Task: estimate the RPBE//r²SCAN+rVV10 result for the reaction Sn (second layer) + Si (top layer) → Sn (top layer) + Si (second layer) (direct exchange between the top two layers; the two bonded atoms swap places directly, with no adatom or vacancy to help) on H/Si(001)-(2×1) (lateral cell area of 2.36 nm²) (remark: not checked against measurements).
Answer: reaction barrier 2.69 eV, reverse barrier 2.70 eV and overall reaction barrier, maximum energy rise from any state to a subsequent state 2.69 eV